Computed values

tetragonal BiLiGe2P4 (I-4)
functional: PET-OMat-S (machine-learned potential)
lowest optical phonon frequency at Γ (imaginary shown as negative): 56.48 1/cm

tetragonal Sr2SbH (P4/mmm)
functional: SevenNet-l3i5 (machine-learned potential)
formation energy from the elements: -0.86 eV/atom